Simulation summary

orthorhombic Ti₃SnO₈ (Cmmm, No. 65) was studied in r²SCAN+rVV10, where its ΔE_f equals -2.99 eV atom⁻¹. inverse perovskite Ba₃PbO was studied in r²SCAN+rVV10, where its ΔE_f equals -1.65 eV atom⁻¹. orthorhombic TlWSbO₆ (Ima2, No. 46) was studied in r²SCAN, where its ΔE_f equals -1.83 eV atom⁻¹. tetragonal Rb₂CuBr₅ (I4mm, No. 107) was studied in r²SCAN+rVV10, where its ΔE_f equals -1.15 eV atom⁻¹. tetragonal YCo₂B₂C (I4/mmm, No. 139) was studied in r²SCAN, where its ΔE_f equals -0.42 eV atom⁻¹. triclinic Sc₂Ge₂O₇ (P-1, No. 2) was studied in r²SCAN, where its ΔE_f equals -2.68 eV atom⁻¹. Within r²SCAN, Sc5Si6 (Cmmm) is found to have a ΔE_f of -0.76 eV atom⁻¹. monoclinic Ag₂HgSiTeS₃ (Cm, No. 8) was studied in r²SCAN+rVV10, where its ΔE_f equals -0.32 eV atom⁻¹.